Simulation summary

Task: estimate the HSE06-D3(BJ)//r²SCAN+rVV10 result for the etch step (*O)2Si(OH)2 + H2O(g) → (*O)Si(OH)3 + *OH (H2O breaking the Si-O back bond; once the site has reacted with 1 H2O) on α-quartz SiO₂(101̄0) with 7.6 vicinal silanols per nm² (1.31 nm² cell) (remark: r2SCAN+rVV10 missed its lab check on barriers; a higher saddle may lie on the way).
Answer: ΔE‡ relative to the adsorbed reactants 1.84 eV, transition-state energy relative to the separated reactants 1.18 eV and activation energy of the reverse reaction 1.15 eV